DFT results

Formula  Symmetry  Case  Method  Result
monoclinic titanium tantalum nitride TiTa3N6  P2_1/c  -  r2SCAN+rVV10  formation enthalpy -1.4 eV per atom
triclinic Cs4Cu3AuTe14Se2  P1  -  r2SCAN+rVV10  computed band-gap energy 0.6 eV
trigonal V-In-Bi compound V9In2Bi  P-3c1  (0001) face  r2SCAN  specific surface energy 1.9 J/m²
monoclinic scandium tin selenide Sc2SnSe5  Cm  -  r2SCAN+rVV10  ρ 5.01 g/cm^3; energy relative to competing phases 141 meV per atom; E_coh 4.44 eV per atom
hexagonal Ni4AlPSe4  P6_3mc  -  r2SCAN+rVV10  V/N 17 Å3/atom
rhombohedral MgV3Si2O8  R-3m  -  r2SCAN+U  magnetic moment 0.0 Bohr magnetons per atom
triclinic tantalum carbide Ta3C  P-1  -  r2SCAN  computed band-gap energy 0.0 eV
monoclinic HfMoCo5ZnGa2  C2/m  -  r2SCAN  magnetic moment 0.0 Bohr magnetons per atom
orthorhombic titanium phosphide Ti2P  Pnnm  -  r2SCAN  bulk modulus B_0 156 GPa
orthorhombic CsRb2AuPb2Sn2  Pmmn  -  r2SCAN+rVV10  ρ 6.00 g/cm^3; energy relative to competing phases -4 meV per atom; E_coh 2.80 eV per atom
CoInGaO4  R3m  -  r2SCAN+U  modulus of elasticity in shear 60 GPa; modulus of elasticity in tension 163 GPa
tetragonal Ru-Cu-Zn compound RuCuZn2  I4/mmm  (100) face  r2SCAN  specific surface energy 1.8 J/m²
hexagonal zirconium iron nitride Zr2FeN  P6_3/mmc  -  r2SCAN  modulus of elasticity in shear 78 GPa; modulus of elasticity in tension 197 GPa
SmGdCrNiSi4  Pmmn  -  r2SCAN  bulk modulus B_0 110 GPa
hexagonal hafnium tantalum carbide Hf2TaC3  P6_3/mmc  -  r2SCAN  V/N 12 Å3/atom
tetragonal zirconium niobium selenide ZrNbSe  P4/nmm  -  r2SCAN  magnetic moment 0.0 Bohr magnetons per atom